Simulation summary

intermetallic Ca2CoNi2Al [Cmcm, No. 63] was studied in DFT-PBE, where its largest atomic magnetic moment equals 0.84 μB, its saturation magnetisation μ_0M_s equals 0.00 T, its magnitude of the spin polarisation P at the Fermi energy equals 0.0 % and its min(E_non-FM) − EFM equals -11 meV per magnetic atom.